With RPBE//r²SCAN+rVV10, we obtain for the etch reaction ZnF2(s) + 2 Htfac(g) → Zn(tfac)2(g) + 2 HF(g) (tfac = trifluoroacetylacetonate) of ZnF2 (bulk) (P42/mnm) (remark: only r2SCAN+rVV10 has a lab check's verdict) a total reaction energy per atom removed of 0.71 eV.
Calculations on the removal of one surface atom as Mo(g) on bare Mo(100) following bromine adsorption, 1.3 × 10¹⁴ cm⁻² Br added (periodic surface cell, 0.79 nm² in area) with RPBE//r²SCAN+rVV10 (remark: not checked against measurements; a rebuilt layer, which a real surface needn't reach; an upper bound; r2SCAN+rVV10's magnetism here may be an artefact) yield a removal energy at the easiest site found, with any ligands taken from the surface of 5.97 eV.